Compound  Space group  Case  Functional  Remark  Result
NiPt2  Cmmm  -  SCAN+rVV10  doubtful: it includes the strain energy of another functional's geometry  formation energy per atom -0.13 eV/atom
theta-Al2Cu  -  -1.5% uniaxial strain parallel to [100]  PET-OMAD-S (machine-learned potential)  -  elastic strain energy 1.003 meV atom⁻¹; uniaxial tensile stress (negative in compression) -1.467 GPa
TaNbCN  C2, no. 5  -  GGA-PBEsol  -  N(E) within ~0.4 eV of EF 0.328 states/eV per atom; configurational energy (C2/m ordering taken as zero) -0.158 meV atom⁻¹
Ti4AuAsC2  P-6m2  -  MACE-MPA-0 (machine-learned potential)  -  compression modulus 142 GPa
Nb4In3  I4/mmm, no. 139  -  r²SCAN  -  volumetric mass density 8.543 g cm⁻³; average nearest-neighbor distance ⟨dNN⟩ 2.865 Å; lattice parameter a 3.545 Å; c lattice constant 22.15 Å; average nearest-neighbor distance at the 10-coordinate In site 3.053 Å
Sc2CI2  P-3m1, no. 164  biaxially strained by -1% in the (0001) plane  HSE06+D3  -  calculated smallest direct gap 1.915 eV; elastic strain energy 2.843 meV atom⁻¹; mean in-plane stress σ∥ (positive = tensile) -1.939 GPa
CaPbTe2  P4/mmm  -  vdW-DF-cx  -  me* 0.13 m_0
Ti4C2AsSe  P-6m2, no. 187  -  PET-MAD-S 1.6 (machine-learned potential)  -  compression modulus 148 GPa
Hf5TaSiC3  P3m1, no. 156  -  MN15-L  -  R(589 nm) 53.16 %; n(589 nm) 3.347; extinction coefficient at 589 nm 3.112; n(193 nm) 1.630; extinction coefficient at 193 nm 1.897
δ-WN  -  -  SG4  -  N(E) within ~0.2 eV of EF 0.509 states/eV per atom; mean Fermi speed 7.198 10⁵ m/s; total energy with respect to the Pnma structure 112.4 meV atom⁻¹
Ag2B2S3Se  P1, no. 1  P1 ordered phase, 40% dissimilar pairs  r²SCAN  doubtful: a label or description may not fit the structure that was computed  calculated bandgap 2.22 eV
Cs2CdSbH  P21/m, no. 11  -  LDA  -  me* 0.34 m_0